Calculated properties

[TASK on r²SCAN geometries] cubic ZnS (F-43m) with Al on 3.12% of the Zn sites (8.0×10²⁰ cm⁻³), periodic array of neutral dopants, at the undoped r2SCAN lattice, no spin-orbit coupling (remark: not checked against measurements): dopant scattering potential for electrons (rms matrix element times cell volume, between states 0.58 Å⁻¹ apart and 1.17 eV from the band edge) = 18 eV Å³
[HSE06 on r²SCAN geometries] F-43m InSb containing 4.5×10²⁰ cm⁻³ of Y_In defects (3.12% of In sites), periodic doping, neutral charge state, lattice vectors held at pristine r2SCAN+rVV10 values, SOC off (remark: not checked against measurements): dopant scattering potential for electrons (rms matrix element times cell volume, between states 0.83 Å⁻¹ apart and 0.74 eV from the band edge) = 120 eV Å³
[LAK on r²SCAN geometries] BP (F-43m) with S on 1.56% of the P sites (6.7×10²⁰ cm⁻³), periodic array of neutral dopants, at the undoped r2SCAN lattice, no spin-orbit coupling (remark: not checked against measurements): dopant scattering potential for electrons (rms matrix element times cell volume, between states 0.69 Å⁻¹ apart and 0.04 eV from the band edge) = 11 eV Å³
[LAK on r²SCAN geometries] crystalline ZnTe (F-43m) containing 6.25 Al_Zn impurities per hundred Zn sites (1.1×10²¹ cm⁻³), periodic doping, neutral charge state, lattice vectors held at pristine r2SCAN+rVV10 values, SOC off (remark: not checked against measurements): dopant scattering potential for electrons (rms matrix element times cell volume, between states 1.03 Å⁻¹ apart and 0.39 eV from the band edge) = 36 eV Å³
[r²SCAN] cubic BN (F-43m) doped with O on 6.25% of the N sites (5.3×10²¹ cm⁻³), neutral dopants in a periodic supercell, undoped r2SCAN lattice parameters, without SOC (remark: not checked against measurements): dopant scattering potential for electrons (rms matrix element times cell volume, between states 1.74 Å⁻¹ apart and 0.00 eV from the band edge) = 79 eV Å³
[r²SCAN on r²SCAN+rVV10 geometries] 2H-stacked WSe2 (P63/mmc) in which chlorine substitutes for 1.56% of the selenium atoms (impurity density 5.0×10²⁰ cm⁻³), layered bulk, neutral dopants in a periodic supercell, undoped r2SCAN+rVV10 lattice parameters, without SOC (remark: not checked against measurements): dopant scattering potential for electrons (rms matrix element times cell volume, between states 1.10 Å⁻¹ apart and 0.02 eV from the band edge) = 36 eV Å³
[HSE06 on r²SCAN geometries] InN (space group P6_3mc) doped with 8.9×10²⁰ cm⁻³ of O replacing 2.78% of the N atoms, neutral dopants in a periodic supercell, undoped r2SCAN lattice parameters, without SOC (remark: not checked against measurements): dopant scattering potential for electrons (rms matrix element times cell volume, between states 0.55 Å⁻¹ apart and 1.44 eV from the band edge) = 41 eV Å³
[r²SCAN] GaN (P63mc) with Hf on 1.39% of the Ga sites (6.1×10²⁰ cm⁻³), periodic array of neutral dopants, at the undoped r2SCAN lattice, no spin-orbit coupling (remark: not checked against measurements): dopant scattering potential for electrons (rms matrix element times cell volume, between states 0.40 Å⁻¹ apart and 0.65 eV from the band edge) = 45 eV Å³
[LAK on r²SCAN geometries] F-43m InSb containing 4.5×10²⁰ cm⁻³ of Al_In defects (3.12% of In sites), periodic doping, neutral charge state, lattice vectors held at pristine r2SCAN+rVV10 values, SOC off (remark: not checked against measurements): dopant scattering potential for electrons (rms matrix element times cell volume, between states 0.83 Å⁻¹ apart and 0.74 eV from the band edge) = 31 eV Å³
[r²SCAN] F-43m GaSb containing 5.5×10²⁰ cm⁻³ of P_Sb defects (3.12% of Sb sites), periodic doping, neutral charge state, lattice vectors held at pristine r2SCAN+rVV10 values, SOC off (remark: not checked against measurements): dopant scattering potential for electrons (rms matrix element times cell volume, between states 0.89 Å⁻¹ apart and 0.14 eV from the band edge) = 110 eV Å³
[TASK on r²SCAN geometries] F-43m BAs containing 5.7×10²⁰ cm⁻³ of C_B defects (1.56% of B sites), neutral dopants in a periodic supercell, undoped r2SCAN lattice parameters, without SOC (remark: not checked against measurements; its carriers are neither clearly free nor bound): dopant scattering potential for electrons (rms matrix element times cell volume, between states 0.66 Å⁻¹ apart and 0.01 eV from the band edge) = 89 eV Å³
[TASK on r²SCAN geometries] crystalline InP (F-43m) containing 6.25 As_P impurities per hundred P sites (1.2×10²¹ cm⁻³), periodic doping, neutral charge state, lattice vectors held at pristine r2SCAN+rVV10 values, SOC off (remark: not checked against measurements): dopant scattering potential for electrons (rms matrix element times cell volume, between states 1.07 Å⁻¹ apart and 0.81 eV from the band edge) = 4 eV Å³